With SevenNet-l3i5 (machine-learned potential), we obtain for a tungsten dopant on a hafnium site (W_Hf) in ScHfPd4Ga2 [P-6m2] (1 in 4) a substitution energy of 3.10 eV.
With vdW-DF3-opt2, we obtain for a zinc dopant on an indium site (Zn_In) (next to 3 As and 1 P) in In2Ga3P2As3 [Cm] (1 in 6) a calculated gap between filled and empty levels of 0.000 eV.
Calculations on a (110)-oriented surface of VPd [P4/mmm] (3.8 Å film) with HSE yield a work function of 4.39 eV.
Calculations on a phosphorus dopant on a selenium site (P_Se) (site 2 of 3) in Ba2GeSe4 [P21/m] (1 in 16) with optB88-vdW yield a net spin moment of the cell of 1 μB and a largest spin moment on one atom of 0.716 μB.
With GGA-PBEsol, we obtain for a (100)-oriented surface of ZrTiSn [I4/mmm] (7.9 Å film) (remark: doubtful) a magnetic moment of 0.30 μB/atom.
With r2SCAN+rVV10, we obtain for Zr2FeSi2 [P4/mbm] a density of states within about 0.2 eV of the Fermi level of 0.627 states/eV per atom.
Calculations on a (11-20)-oriented surface of MnRhAs [P63mc] (4.0 Å film) with HSE (remark: doubtful: it includes the strain energy of another functional's geometry) yield a surface energy of 1.13 J/m2.
Calculations on LaCo2SiP [I4mm] with r²SCAN yield a volume of 15.8 Å³/atom.